r2SCAN on r2SCAN+rVV10 geometries gives a surface O atom (bonded to H and Si, and to Ti of the adsorbate; 0.4 Å below the adsorbate-free surface's top heavy atom) beside intact adsorbed TiF4 on amorphous SiO2 with 4.1 OH per nm² (coverage 0.69 per nm²) (remark: one small patch, and a learned potential made the glass; the surface is metastable, as it has a lower form) an O Bader charge (ground state) of -1.46 e and a Bader charge on O in the core-hole state, including the charge of the hole of -0.87 e.